Calculated properties

GaMnNi2 (I4/mmm, no. 139)
functional: DFT (PBEsol)
volume per atom: 11.6 Å^3/atom

Co2Lu2O3Se2 (I4/mmm, no. 139)
functional: r2SCAN meta-GGA
remark: not the ground state
DOS within ~0.2 eV of E_F: 0.193 states/eV per atom
near-E_F spin polarization: -75.99 %
largest local spin magnetic moment μ_spin: 2.498 μB

MgCaO4 (P2_1/c, no. 14), P-1 chemical order, 67% hetero-pairs
functional: DFT (PBEsol)
total energy with respect to the P21/c-ordered phase: -0.007 meV/atom

Al3Cu2CoSc3 (P-62m, no. 189)
functional: AM05
heat of formation: -0.46 eV per atom

LiSeAsTe (Cm, no. 8)
functional: DFT-LDA
remark: doubtful: it includes the strain energy of another functional's geometry
heat of formation: -0.39 eV per atom

NbLaSr2O6 (C2/m, no. 12)
functional: r2SCAN meta-GGA
polycrystalline shear wave velocity: 2.934 km s⁻¹
Debye temperature from elastic constants: 396.0 K

Mo2Si (P-62m, no. 189)
functional: r2SCAN meta-GGA
volume per atom: 14.6 Å^3/atom

InMgTiCl6 (P312)
functional: DFT (PBEsol)
bulk modulus B_0: 21 GPa

In5AuSc (P4/mmm, no. 123)
functional: HSE06 hybrid DFT
remark: doubtful: it includes the strain energy of another functional's geometry
heat of formation: -0.25 eV per atom

PbRuO3 (Pnma), at 4 GPa
functional: PET-OMat-S (machine-learned potential)
volume per atom: 12.3 Å^3/atom

CuGeNS (R3m, no. 160)
functional: r2SCAN meta-GGA
density ρ: 3.739 g/cm³
lattice constant a: 3.839 Å

Ba5As2OTe (P4/mmm), on the lattice of Ba5Sb2OTe
functional: HSE06 hybrid DFT
calculated E_gap: 1.19 eV

PSnF7 (P-1, no. 2)
functional: r²SCAN+rVV10
volume per atom: 12.2 Å^3/atom

MgSn2ZnO4 (Pmm2)
functional: HLE16
reciprocal of the direction-averaged inverse hole effective mass: 0.964 m_e

Al3Zr5 (I4/mcm, no. 140), -2.25% [001] uniaxial strain, lateral dimensions fixed
functional: BEEF-vdW
remark: doubtful: the average over energy may be far from the value at the Fermi level itself, and can even change the other way
DOS within ~0.4 eV of E_F: 1.104 states/eV per atom

Al2In3Sb2As3 (Imm2, no. 44), ε_biax = +3% in the (010) plane
functional: N12
volume per atom: 29.3 Å^3/atom